Computed values

| compound | space group | case | method | result |
|---|---|---|---|---|
| Sr2ZrO4 | P42/ncm | - | Boltzmann equation in r²SCAN | coherence fraction κC/(κP + κC) at 300 K from r2SCAN BTE calculations 32.60 %; ratio of largest to smallest principal lattice thermal conductivity at 300 K from the phonon Boltzmann equation at the r²SCAN level 1.77; smallest eigenvalue of the κL tensor at 300 K (r2SCAN-BTE) 1.34 W/(m K); mean ratio of phonon line width to phonon frequency at 300 K (DFT-BTE, r2SCAN) 5.73 %; r²SCAN-calculated mean κph at 300 K 2.02 W/(m K) |
| MgCd2Te3 | Cc | temperature: 300, mass of: Mg, mass: 112.4 | Boltzmann equation in r²SCAN+rVV10, with Mg's mass set to 112.4 | orientation-averaged phonon thermal conductivity at 300 K from the Boltzmann transport equation using r²SCAN and a modified mass for one element 4.39 W/(m K); largest eigenvalue of κ_lat (r2SCAN, phonon BTE, T = 300 K, one element's mass altered) 4.66 W/(m K); r2SCAN BTE phonon thermal conductivity κph in the direction of poorest heat conduction at 300 K, with one element assigned a different mass 4.24 W/(m K); ratio of maximum to minimum directional lattice thermal conductivity at 300 K from the Boltzmann transport equation with r2SCAN and an altered atomic mass for one element 1.10; mean phonon thermal conductivity of the isotopically pure crystal at 300 K from the Boltzmann transport equation in r2SCAN, with the mass of one element altered 4.44 W/(m K); mean relative phonon linewidth at 300 K (BTE, r2SCAN, one element's mass changed) 2.20 % |
| Ho4GeSi3 | Pmm2 | - | r²SCAN | ρ_calc 7.93 g cm⁻³; E_hull (compound itself excluded from the hull) 6 meV per atom; total DOS at the Fermi energy 0.44 per eV per atom |
| Mn2V3O8 | P31c | - | r²SCAN+U with the gap of HSE06, with independent particles | thin-film extinction coefficient (k) at λ = 193 nm 0.81; refractive index n of the film at 193 nm 2.00 |
| Sr2V3O9 | Cc | gap: HSE06, wavelength: 270, thickness: 500 | r²SCAN+U | calculated Kane energy at the minimum direct band gap 0.00 eV |
| Cu11Mn13O32 | R3 | - | r²SCAN+U | cell volume per atom 10.3 Å3/atom |
| KAlSb4 | Pnma | - | AMSET without the carriers' screening of phonons (r²SCAN's bands fitted to HSE06's, with spin-orbit coupling) | relative contribution of polar optical phonons to hole scattering in the pure crystal at 600 K 88 %; ratio of the maximum p-type power factor along the best axis to the worst-axis power factor at the same carrier concentration (AMSET, 600 K) 8.9; AMSET best-axis power factor S²σ at optimal hole doping at 600 K 20.2 μW/(cm K²); AMSET electrical conductivity at 600 K for a hole concentration of 10¹⁹ cm⁻³ 116 S/cm; hole mobility at p = 10¹⁹ cm⁻³ and 600 K (AMSET) 72 cm2/V·s |
| CdAlSbTe | R3m | temperature: 300, carriers: holes, doping: 19 | r²SCAN | second-best-axis μp at 300 K computed with AMSET 138 cm2/V·s; relative contribution of polar optical phonons to hole scattering in the pure crystal at 300 K 92 %; hole POP scattering rate at 300 K (undoped crystal) 35.8 per ps; hole mobility at p = 10¹⁹ cm⁻³ and 300 K (AMSET) 98 cm2/V·s; AMSET electrical conductivity at 300 K for a hole concentration of 10¹⁹ cm⁻³ 156 S/cm; AMSET best-axis power factor S²σ at optimal hole doping at 300 K 31.1 μW/(cm K²) |